PBEsol predicts that the sodium thorium gold selenide Na2ThAu2Se4 (space group No. 12) has a shear modulus (Hill average) of 11.57 GPa, a Young's modulus (Hill average) of 31.36 GPa, a Poisson's ratio (Hill average) of 0.355, a longitudinal speed of sound in a polycrystal of 2.588 km/s, a transverse speed of sound in a polycrystal of 1.228 km/s and an elastic Debye temperature of 143.1 K. PET-MAD-S 1.6 (machine-learned potential) gives BaMg2InGa intermetallic (space group No. 107) a shear modulus (Hill average) of 21.39 GPa, a Young's modulus (Hill average) of 53.41 GPa, an elastic constant C11 of 60.09 GPa, an elastic constant C12 of 18.11 GPa, an elastic constant C13 of 28.59 GPa and an elastic constant C33 of 47.88 GPa.